DFT results

gaseous P(iPr)3 (name: triisopropylphosphine) was studied in ωB97X-D3(BJ), where its ZPE correction equals 7.797 eV. gaseous Nb(SiMe3)F4⁺ (doublet, rearranged, cation of: tetrafluoro(trimethylsilyl)niobium) was studied in ωB97X-D3(BJ), where its ZPE correction equals 3.301 eV. Within ωB97X-D3(BJ), gaseous TiH(vinyl)3 (name: hydridotrivinyltitanium) is found to have a ZPE correction of 3.578 eV. Within ωB97X-D3(BJ), gaseous Ga(OH)(Me-amd)2⁺ (doublet, cation of: bis(N,N'-dimethylacetamidinato)(hydroxo)gallium) is found to have a ZPE correction of 7.533 eV. gaseous GaCl2(NiPr2)⁻ (doublet, anion of: dichloro(diisopropylamido)gallium) was studied in ωB97X-D3(BJ), where its ZPE correction equals 5.366 eV. Within ωB97X-D3(BJ), gaseous IrCp(CO)(thf)⁻ (doublet, in loosely held pieces, anion of: carbonyl(cyclopentadienyl)(tetrahydrofuran)iridium) is found to have a ZPE correction of 5.710 eV. Within ωB97X-D3(BJ), gaseous Zr(NHMe)(NMe2)3⁺ (doublet, cation of: tris(dimethylamido)(methylamido)zirconium) is found to have a ZPE correction of 8.156 eV. gaseous CrCp(OH)⁻ (sextet, anion of: (cyclopentadienyl)(hydroxo)chromium) was studied in ωB97X-D3(BJ), where its ZPE correction equals 2.553 eV. gaseous MgCpPh⁻ (doublet, anion of: (cyclopentadienyl)(phenyl)magnesium) was studied in ωB97X-D3(BJ), where its ZPE correction equals 4.713 eV. Within ωB97X-D3(BJ), gaseous V(NtBu)I3⁺ (doublet, cation of: (tert-butylimido)triiodovanadium) is found to have a ZPE correction of 3.539 eV. Within ωB97X-D3(BJ), gaseous WF5(NiPr2)⁺ (doublet, cation of: (diisopropylamido)pentafluorotungsten) (remark: the ion is at best metastable) is found to have a ZPE correction of 5.698 eV.